Within MACE-MPA-0 (machine-learned potential), a (110) slab of Zr₂TiAl intermetallic (Fm3̄m, cubic) (9.5 Å thick film) is found to have a surface energy σ of 1.48 J m-2.
manganese silicide (Mn₈Si) (I4/mmm, tetragonal) was studied in r2SCAN, where its B0 equals 288 GPa.
A (100) slab of strontium nickel hydride (Sr₂NiH₅) (I4mm, tetragonal) (10.3 Å thick film) was studied in optB88-vdW, where its N(E) within ~0.2 eV of EF equals 0.340 states/eV per atom.
Within rVV10, MnTa2F12 (P-1) is found to have a B0 of 19 GPa.